VB₃ (R3̄m); PET-OMat-S (machine-learned potential); elastic constant C44: 214.2 GPa; Poisson's ratio (Hill average): 0.170; longitudinal speed of sound in a polycrystal: 11.10 km/s; transverse speed of sound in a polycrystal: 6.995 km/s; elastic Debye temperature: 1125 K
Mo2RhNi (I4/mmm); PET-OMat-S (machine-learned potential); elastic constant C44: 142.7 GPa; Poisson's ratio (Hill average): 0.317; longitudinal speed of sound in a polycrystal: 5.985 km/s; transverse speed of sound in a polycrystal: 3.098 km/s; elastic Debye temperature: 428.8 K